Computed values

crystal	system	theory	remark	result
SiHCl2 adsorbed on Si-terminated MnP-structured RhSi(011) (b < a < c) precovered with 20.2 Rh nm⁻²	A = 1.58 nm²	RPBE//rev-vdW-DF2	the same calculation in rev-vdW-DF2 missed its lab check on clean surfaces	ΔE_form with HCl, SiH4 and H2 gases as the energy reference -3.19 eV
CH2CH2I adsorbed on Mo(110) already carrying 5.3 I adatoms per square nanometre	A = 1.12 nm²	rev-vdW-DF2	this method missed its lab check on clean surfaces; the layer rearranges into a higher form than its reference, and a lower one may exist	ΔE_form with CH4, HI and H2 gases as the energy reference 1.49 eV
cyclo[CH(SiI)CHCHCHCH] ring on Si-terminated C49-TiSi2(021) with lattice constants a < c < b	-	r2SCAN+rVV10//rev-vdW-DF2	the same calculation in rev-vdW-DF2 missed its lab check; some starts fell apart, so it may be short-lived	formation energy relative to HI(g), SiH4(g), CH4(g) and H2(g) 4.26 eV
interstitial hydrogen close to the interface of o-HfO2(100) with amorphous SiO2	6.4 Å into the amorphous SiO2 from interface 1, bonded to 1 O at charge +1, bonded to 1 Si at charge -1, Fermi level at the VBM of orthorhombic HfO2, against H2 molecules	hybrid DFT (HSE06)	one site in one model; its depth differs with its charge; not checked against measurements	formation energy of the -1 charge state 6.02 eV